Calculated properties

crystal  symmetry  system  theory  remark  result
CrIr₂Pd  R3̄m  (101̄0) surface, 7.7 Å thick film  DFT (r2SCAN)  -  mean NN distance 2.479 Å; film thickness (nucleus to nucleus) 7.524 Å; shortest nearest-neighbor distance 2.192 Å
InTeS  Cmcm  P substituting for Te, 1 in 12  DFT (PBEsol)  -  mean density of states in a window of roughly ±0.4 eV centred on EF 0.192 states/eV per atom
PtZn3  I4/mmm  -  DFT (r2SCAN)  -  cell volume per atom 14.0 A^3/atom
NaLiZnTe₂  P3m1  (112̄0) surface, 13.3 Å thick film  hybrid DFT (HSE06)  -  surface energy σ 0.25 J m⁻²
Ti₉NbZn₂  P4/mmm  neutral vacancy on the Ti sublattice (site 2 of 4), 24-site supercell, all Δμ = 0 relative to the elemental phases  DFT (r2SCAN)  -  defect formation energy 2.18 eV
Ba4AsBr5  Immm  -  MACE-MPA-0+D3(BJ) (machine-learned potential)  -  modulus of rigidity (Hill average) 11.33 GPa; VRH-averaged elastic modulus E 29.19 GPa; Poisson's ratio νH in the Hill approximation 0.288; polycrystalline longitudinal sound velocity 2.970 km s⁻¹; polycrystalline shear wave velocity 1.621 km s⁻¹; elastic Debye temperature θD 158.1 K
Fe₂Pt₂PdNi  Cm  (010) surface, 5.7 Å thick film  HSE12  -  mean density of states in a window of roughly ±0.2 eV centred on EF 0.184 states/eV per atom; spin polarisation of the electronic states near the Fermi level -15.58 %; largest local magnetic moment (spin contribution) 3.614 μ_B
Nb₄VC₂N₃  P3m1  Fe-for-vanadium substitution, substitution level 1/4  DFT (r2SCAN)  -  substitution energy E_sub 2.38 eV
Hf₂TiWNi₂Si₆  Cm  -  OFR2  -  mean density of states in a window of roughly ±0.4 eV centred on EF 0.557 states/eV per atom
Ca₂HgI₄  R3̄m  neutral vacancy on the Hg sublattice, 28-site supercell, all Δμ = 0 relative to the elemental phases  MACE-MPA-0 (machine-learned potential)  doubtful: it includes the strain energy of another functional's geometry  defect formation energy -0.25 eV
LiLaRhSi₂  F222  -  MACE-MPA-0 (machine-learned potential)  -  cell volume per atom 18.0 A^3/atom
Co₃GaAl₂  P4/mmm  Hg-for-Ga substitution, substitution level 1/4  DFT (r2SCAN)  -  substitution energy E_sub 2.45 eV